amorphous Al2O3 bearing 7.2 OH groups per square nanometer, F atom (bonded to Al of the surface) of reacted SF4 (split into F2OS (with O from the slab, with no bond to the surface), HF (with H from the slab, with no bond to the surface) and F (on Al)), adsorbed at a surface density of 0.90 × 10¹⁴ per cm² / PBEsol ΔSCF on r²SCAN+rVV10 geometries (remark: not checked against measurements; one small patch, and a learned potential made the glass; the surface is metastable, as it has a lower form; other products may be lower) / core-level F 1s binding-energy shift (relative to F bonded to S in gaseous SF4, a mean over 4 such atoms): -3.93 eV
monoclinic HfO2 [P21/c], F on O's site next to Sr on Hf's site, charge -1, on the O site with 3 Hf at 2.04 to 2.14 Å, atom: F with 2 Hf at 2.07 to 2.20 Å, 1 Sr at 2.30 Å and 3 O at 2.43 to 2.67 Å, part of the defect / HSE06 ΔSCF on r²SCAN geometries (remark: such values missed their lab check, which had only other elements) / core-level F 1s binding-energy shift (relative to F on O's site at charge +1): -0.75 eV
bare hexagonal La2O3(0001) surface, F atom (bonded to 3 La of the surface; F-surface La 2.38 to 2.55 Å) of reacted NF3 (split into NO (with O from the slab, on La and O) and 3 × F (on La)), adsorbed at a surface density of 0.83 × 10¹⁴ per cm² / HSE06 ΔSCF on r²SCAN+rVV10 geometries (remark: not checked against measurements; other products may be lower; a little less sure, as it converged slowly) / core-level F 1s binding-energy shift (relative to F bonded to N in gaseous NF3): -5.73 eV
(101)-oriented α-cristobalite SiO2 with surface concentrations of 2.4 × 10¹⁴ OSi(CH3)3/cm² and 2.4 × 10¹⁴ OH/cm², F atom (in C4F6; bonded to C; F-C 1.38 Å; one of 3 alike) of reacted hexafluorobutadiene (turned into C5H3F6 (with CH3 from the slab, on Si)), adsorbed at a surface density of 0.61 × 10¹⁴ per cm² / HSE06 ΔSCF on r²SCAN+rVV10 geometries (remark: not checked against measurements; one of several forms of this termination; other products may be lower) / core-level F 1s binding-energy shift (relative to F bonded to C in gaseous C4F6, a mean over 6 such atoms): -2.81 eV
clean AlN(10-10), F atom (in C5H2F5O2; bonded to C, and to Al of the surface) of reacted hexafluoroacetylacetone (enol) (split into C5H2F5O2 (on Al and N) and F (on Al)), adsorbed at a surface density of 1.08 × 10¹⁴ per cm² / HSE06 ΔSCF on r²SCAN+rVV10 geometries (remark: not checked against measurements; other products may be lower) / core-level F 1s binding-energy shift (relative to F bonded to C in gaseous Hhfac, a mean over 3 such atoms): -1.53 eV